DFT results

ordered W0.75Mo0.25 (space group Fm-3m) by r2SCAN meta-GGA → first moment of the normalized tungsten partial phonon density of states 159 1/cm, first moment of the normalized molybdenum partial phonon density of states 219 1/cm
MoN3Y (space group P2_1/m) by r2SCAN meta-GGA → first moment of the normalized yttrium partial phonon density of states 175 1/cm, first moment of the normalized molybdenum partial phonon density of states 266 1/cm, first moment of the normalized nitrogen partial phonon density of states 510 1/cm
Gd2HfO5 (space group Pnma) by r2SCAN meta-GGA → first moment of the normalized gadolinium partial phonon density of states 134 1/cm, first moment of the normalized hafnium partial phonon density of states 182 1/cm, first moment of the normalized oxygen partial phonon density of states 415 1/cm
GeO8P2Pb (space group C2/c) by r2SCAN meta-GGA → first moment of the normalized lead partial phonon density of states 65 1/cm, first moment of the normalized germanium partial phonon density of states 286 1/cm, first moment of the normalized phosphorus partial phonon density of states 648 1/cm, first moment of the normalized oxygen partial phonon density of states 524 1/cm